First-principles data

[Boltzmann equation in PET-MAD, on a structure that the potential relaxed and DFT didn't] orthorhombic Mg2CdZnSb8 (C222), temperature: 300: ratio of coherences' conductivity κ_C to total lattice thermal conductivity at 300 K (Boltzmann equation, machine-learned force field) = 4.60 %, proportion of heat-carrying phonon scattering due to 4-phonon interactions at 300 K (Peierls-Boltzmann equation, machine-learning force field) = 13.4 %, phonon MFP at 50% of cumulative κ_L at 300 K from the Boltzmann transport equation with an MLIP = 45.8 nm, a-axis lattice thermal conductivity at 300 K (BTE, machine-learned potential) = 1.42 W m⁻¹ K⁻¹, MLIP-based phonon thermal conductivity in the b direction at 300 K from Boltzmann transport theory = 1.99 W m⁻¹ K⁻¹, MLIP-based BTE lattice thermal conductivity along c at 300 K = 2.09 W m⁻¹ K⁻¹
[Boltzmann equation in PET-MAD, on a structure that the potential relaxed and DFT didn't] cubic SrLaAlGeO6 (F-43m), temperature: 300: ratio of coherences' conductivity κ_C to total lattice thermal conductivity at 300 K (Boltzmann equation, machine-learned force field) = 8.15 %, proportion of heat-carrying phonon scattering due to 4-phonon interactions at 300 K (Peierls-Boltzmann equation, machine-learning force field) = 13.1 %, phonon MFP at 50% of cumulative κ_L at 300 K from the Boltzmann transport equation with an MLIP = 6.3 nm, a-axis lattice thermal conductivity at 300 K (BTE, machine-learned potential) = 7.44 W m⁻¹ K⁻¹, MLIP-based phonon thermal conductivity in the b direction at 300 K from Boltzmann transport theory = 7.44 W m⁻¹ K⁻¹, MLIP-based BTE lattice thermal conductivity along c at 300 K = 7.44 W m⁻¹ K⁻¹